SnSi<sub>3</sub> (P2<sub>1</sub>/c)
functional: r²SCAN
volume: 24.1 Å3/atom

MgTi<sub>3</sub>Se<sub>6</sub> (P-31m)
functional: r2SCAN+rVV10
volume: 21.4 Å3/atom

Mn<sub>11</sub>As<sub>4</sub>Te<sub>5</sub> (Cmme)
functional: r2SCAN+rVV10
volume: 24.0 Å3/atom

NaSr<sub>3</sub>Nb<sub>6</sub>W<sub>3</sub>Te<sub>3</sub>O<sub>36</sub> (P1)
functional: r²SCAN
volume: 13.4 Å3/atom

FeRh<sub>2</sub>Al<sub>3</sub> (P4/mmm)
functional: r²SCAN
volume: 13.0 Å3/atom

YNbF<sub>6</sub> (P-1)
functional: r2SCAN+rVV10
volume: 13.4 Å3/atom

MnNiAs (Pnma)
functional: r²SCAN
volume: 13.9 Å3/atom

BaNi<sub>2</sub>P<sub>2</sub> (I4/mmm)
functional: r²SCAN
volume: 18.4 Å3/atom

Ge<sub>3</sub>S<sub>5</sub> (Cmcm)
functional: r2SCAN+rVV10
volume: 25.2 Å3/atom

K<sub>6</sub>PbMgSc<sub>4</sub>S<sub>12</sub> (P2/m)
functional: HSE
volume: 23.4 Å3/atom

Ti<sub>2</sub>Mo<sub>3</sub>Al<sub>5</sub> (R-3m)
functional: r²SCAN
volume: 15.4 Å3/atom

SrAlO<sub>2</sub>F (Cc)
functional: r²SCAN
volume: 15.8 Å3/atom

PtSnO<sub>4</sub> (I4<sub>1</sub>md), no spin
functional: r2SCAN+rVV10
volume: 11.4 Å3/atom

Ga<sub>2</sub>TiO<sub>4</sub>Se (Ibam)
functional: r2SCAN+U+rVV10
volume: 13.3 Å3/atom

Au<sub>3</sub>SbSe<sub>4</sub> (P-1)
functional: r2SCAN+rVV10
volume: 24.5 Å3/atom

ScFe<sub>4</sub>Be<sub>8</sub> (I4/mmm)
functional: r²SCAN
volume: 9.9 Å3/atom